Within HSE06@PBE, a sheet of Bi2Sb2S3Te3 (Cm) (1 layer) is found to have a CBM depth below vacuum of 4.33 eV.